Compound & System & Functional & Remark & QCC C_Q for In-115 [MHz] & Quadrupolar asymmetry parameter ηQ \\
\hline
low-density amorphous InGaZnO₄ (5.53 g/cm³) & In atom (neighbours O at 2.02, 2.10, 2.18 and 2.23 Å; H at 1.88 Å; nearest metal In at 3.24 Å; 1.88 Å from the defect) at an O vacancy holding two H (charge 0; as two H on metals; the missing O was bonded to 4 In; nearest metals In at 2.1 Å, In at 2.3 Å, In at 2.3 Å, In at 2.5 Å and Zn at 3.5 Å) & r2SCAN & such values missed their lab check, which had only other elements; a learned potential made the glass; the structure isn't a minimum in HSE06 & -291 & 0.24 \\